Computed values

[B3LYP-D4/C-PCM with 12 explicit outer waters] [Zr(C₆H₅O₇)(OH)(H₂O)₄] (solvent: water), square antiprismatic, singlet, ligand bound by 1 alcohol O and 2 carboxyl O, protonated at carboxyl O; ligand, in any protonation state: citrate: mean bond length from Zr to the ligand's alcohol O = 2.092 Å, average Zr–O(carboxyl) bond length = 2.224 angstrom, average zirconium–hydroxide bond distance = 2.055 angstrom, mean Zr–O(water) bond distance = 2.323 angstrom, count of donated hydrogen bonds to outer-sphere water = 8, number of H-bonds accepted from outer-shell waters = 7